DD-r2SCANH predicts that cubic Na₂O (Fd-3m, #227) has a calculated E_g^dir of 4.878 eV. CAM-B3LYP gives rhombohedral La₂SnBr₂ (R-3m, #166) a calculated E_g^dir of 3.734 eV. r2SCAN50 predicts that monoclinic C₁₁H₇N (P2₁, #4) (+2.25% biaxial strain in the (001) plane, other dimensions held) has a calculated E_g^dir of 5.856 eV. hybrid DFT (HSE06) predicts that trigonal Al₂Ga₂Sb₃As (P3m1, #156) has a calculated E_g^dir of 0.633 eV and an optical transition energy (median) of 4.065 eV.